Calculated properties

Calculations on SbGa₃Se₆ [P2₁/m] with GW (G0W0@HSE06) yield a theoretical band gap of 1.73 eV.
Calculations on Hf2Ir3Ni4 [C2/m] with r²SCAN yield a theoretical band gap of 0.00 eV.
With MACE-MPA-0 (machine-learned potential), we obtain for SnZn₂Ir₄Fe [P4/mmm] (remark: doubtful: it relaxed to a cell whose proportions differ from the given one's by over 8%) a bulk modulus B_0 of 216 GPa.
With r²SCAN, we obtain for Al₂In₃N₂Sb₃ [R3m] a heat of formation of 0.01 eV per atom.
Calculations on MnKFrF₅ [Pmmm] (sheared by +3.6% between the [001] and [100] axes) with HSE06 yield a theoretical band gap of 4.18 eV.
With optPBE-vdW, we obtain for GaCuPdBa [R3m] a heat of formation of -0.48 eV per atom.
With HSE06, we obtain for Mn₃As [P6₃22] (remark: not the ground state) a largest single-site spin moment (m_max) of 3.502 Bohr magnetons.
Calculations on Ni₂Ir₃La [P6/mmm] with r²SCAN yield a mean density of states in a window of roughly ±0.2 eV centred on E_F of 0.824 states/eV per atom, a Voigt–Reuss–Hill shear modulus of 88.51 GPa, a VRH-averaged elastic modulus E of 233.4 GPa, an elastic constant C11 of 324.5 GPa, an elastic constant C12 of 174.3 GPa and an elastic constant C13 of 143.3 GPa.
With MACE-MPA-0 (machine-learned potential), we obtain for Ni4Ga3Ge [R3] a volume of 12.7 A^3/atom.
Calculations on Cr2FeGa [F-43m] with PBEsol (remark: doubtful; without LO-TO splitting) yield a top zone-centre optical mode of 295 cm-1.
With MS-B86bl, we obtain for Fe₅Sc [P6/mmm] a magnetic moment per atom of 1.84 Bohr magnetons per atom.
With HSE06, we obtain for Mg₂PbSeTe₂ [Cm] a theoretical band gap of 2.00 eV.
Calculations on SnCa₃F₂ [Cmcm] with AM05 yield a theoretical band gap of 0.95 eV.
With vdW-DF, we obtain for CuNa₂F₄ [P2₁/c] a largest single-site spin moment (m_max) of 0.667 Bohr magnetons.
With r²SCAN, we obtain for GeSiCSn [I212121] (+2% uniaxial strain along [010], other dimensions held) a theoretical band gap of 0.66 eV.
Calculations on Ni₄PtFe₃ [C2/m] (-1.5% (010) biaxial strain) with PBEsol yield a cell parameter a of 7.888 angstrom, a cell length b of 3.624 angstrom, a lattice constant c of 7.050 angstrom, a theoretical density of 11.01 g/cm³, an average nearest-neighbor distance of 2.434 angstrom and a d_min(Fe–first shell) of 2.417 angstrom.